Ta3WGe3 in R3m by r²SCAN → average volume per atom 16.7 Å^3/atom
B₄N₂PAs in P3m1 by MACE-MPA-0 (machine-learned potential) → average volume per atom 9.5 Å^3/atom